{"compound": "Zn2GaIn", "space_group": "Pmma", "method": "MACE-MPA-0 (machine-learned potential)", "V/N [Å3/atom]": 19.3}